First-principles data

W3Mo5 (Fmmm)
functional: HSE06
density of states within about 0.2 eV of the Fermi energy: 0.444 states/eV per atom

Hf2AlSi2 (Immm, no. 71), under biaxial strain of +1.6% in the (010) plane, other dimensions fixed
functional: PBEsol
density of states within about 0.2 eV of the Fermi energy: 0.419 states/eV per atom
ΔE vs. the undeformed cell: 9.195 meV per atom
mean in-plane stress σ∥ (positive = tensile): 5.384 GPa

Pd2PtSn (P4/mmm, no. 123), biaxially strained by -3% in the (001) plane
functional: rVV10
remark: doubtful: the average over energy may be far from the value at the Fermi level itself, and can even change the other way
density of states within about 0.2 eV of the Fermi energy: 0.292 states/eV per atom

CoAuCu (P3m1, no. 156), biaxially strained by +3% in the (11-20) plane
functional: r²SCAN
density of states within about 0.2 eV of the Fermi energy: 0.664 states/eV per atom
average band velocity magnitude at EF: 4.434 10⁵ m/s
spin polarization near the Fermi level: -59.27 %
highest spin magnetic moment among all atomic sites: 2.083 μB
ΔE vs. the undeformed cell: 17.62 meV per atom
mean in-plane stress σ∥ (positive = tensile): 6.672 GPa

CuSb (Fm-3m, no. 225)
functional: HSE06
density of states within about 0.2 eV of the Fermi energy: 0.405 states/eV per atom
average band velocity magnitude at EF: 13.66 10⁵ m/s

ZrVRu2 (P4/mmm, no. 123), fixed ZrTaRu2 cell
functional: PBEsol
density of states within about 0.2 eV of the Fermi energy: 1.252 states/eV per atom
average band velocity magnitude at EF: 2.008 10⁵ m/s
spin polarization near the Fermi level: 11.92 %
highest spin magnetic moment among all atomic sites: 0.261 μB

ZnPt2In (Pmm2), on the lattice of MgPt2In
functional: WC
density of states within about 0.2 eV of the Fermi energy: 0.294 states/eV per atom
average band velocity magnitude at EF: 10.07 10⁵ m/s

CsRbCd2Bi2 (P4mm, no. 99)
functional: PBEsol
density of states within about 0.2 eV of the Fermi energy: 0.125 states/eV per atom
Hill shear modulus: 9.17 GPa
VRH Young's modulus: 23.43 GPa
single-crystal elastic constant C11: 38.80 GPa
single-crystal elastic constant C12: 10.07 GPa
single-crystal elastic constant C13: 10.72 GPa

SrZn2Ga3 (P6/mmm, no. 191)
functional: WC
density of states within about 0.2 eV of the Fermi energy: 0.345 states/eV per atom

ZrMo3Ge2 (I4mm, no. 107), fixed ZrTi3Ge2 cell
functional: HSE06
density of states within about 0.2 eV of the Fermi energy: 0.642 states/eV per atom

PtPdIn (C2/m, no. 12)
functional: HSE06
density of states within about 0.2 eV of the Fermi energy: 0.239 states/eV per atom
Hill shear modulus: 52.92 GPa
VRH Young's modulus: 143.4 GPa
Poisson's ratio νH in the Hill approximation: 0.355
polycrystalline longitudinal sound velocity: 4.115 km/s
polycrystalline shear wave velocity: 1.951 km/s

Mn2Ge (P6_3/mmc, no. 194)
functional: LDA
density of states within about 0.2 eV of the Fermi energy: 1.114 states/eV per atom
spin polarization near the Fermi level: -24.31 %
highest spin magnetic moment among all atomic sites: 2.393 μB

V2In (I4/mmm, no. 139)
functional: MS-PBEl
density of states within about 0.2 eV of the Fermi energy: 0.678 states/eV per atom
average band velocity magnitude at EF: 3.595 10⁵ m/s

tin monocarbide (Imm2, no. 44), fixed GeC cell
functional: PBEsol+D3(BJ)
density of states within about 0.2 eV of the Fermi energy: 0.139 states/eV per atom

NbPdZn2 (P4/mmm)
functional: rVV10
remark: doubtful: it relaxed to a cell whose proportions differ from the given one's by over 8%
density of states within about 0.2 eV of the Fermi energy: 0.441 states/eV per atom
average band velocity magnitude at EF: 4.669 10⁵ m/s

NiSbTe (Pmn21)
functional: HSE06
density of states within about 0.2 eV of the Fermi energy: 0.416 states/eV per atom